First-principles data

- Be₃La₂As₂P₂ [#38]: AM05 (remark: doubtful: it includes the strain energy of another functional's geometry) excess enthalpy over a mechanical mixture of P6̄m2 Be₃La₂P₄ and P6̄m2 Be₃La₂As₄ -1.012 meV/atom